{"compound": "tetragonal Th3Si2", "space_group": "P4/mbm, tetragonal", "method": "r2SCAN", "bulk elastic modulus [GPa]": 92}
{"compound": "rocksaline MgMoN2", "method": "r2SCAN", "net spin moment [μB per atom]": 0.00}
{"compound": "tetragonal MnCo4Ge6", "space_group": "I-42m, tetragonal", "system": "(001) slab", "method": "r2SCAN", "γ_surf [J/m^2]": 1.53}
{"compound": "tetragonal LiBe2InTe4", "space_group": "I-4, tetragonal", "system": "interstitial H atom", "method": "the study of a defect (r2SCAN+rVV10, against HSE06's band edges)", "formation energy of the defect with the Fermi level at mid-gap, under growth conditions that favour it [eV]": 2.04}
{"compound": "La2Hf3O9", "space_group": "C2/c", "method": "HSE06", "theoretical direct gap E_g^dir [eV]": 5.87, "theoretical band gap including spin-orbit coupling [eV]": 5.84}
{"compound": "Bi2Ge2S5", "space_group": "Pnma", "method": "r2SCAN", "ρ [g/cm³]": 5.48, "decomposition energy ΔE_d (compound minus competing phases) [meV/atom]": 64, "cohesive energy E_c [eV/atom]": 3.32}
{"compound": "trigonal Hf2ZrOs4Ir2Al2Si", "space_group": "P-3m1, trigonal", "system": "(10-13) slab", "method": "r2SCAN", "γ_surf [J/m^2]": 2.62}
{"compound": "tetragonal Ba2FeWO8", "space_group": "I-4, tetragonal", "system": "neutral vacancy on the O sublattice, under oxygen-rich conditions", "method": "r2SCAN", "defect formation enthalpy ΔH_f [eV]": 1.58}
{"compound": "CsPd14AgBS2", "space_group": "P1", "method": "r2SCAN", "heat of formation [eV/atom]": -0.23}
{"compound": "HoIrSn", "space_group": "P-62m", "method": "r2SCAN", "rigidity modulus [GPa]": 47, "E [GPa]": 126}
{"compound": "cubic ZrCu2Cd", "space_group": "Fm-3m, cubic", "method": "r2SCAN", "heat of formation [eV/atom]": -0.17}
{"compound": "tetragonal calcium titanium trioxide", "method": "r2SCAN", "net spin moment [μB per atom]": 0.00}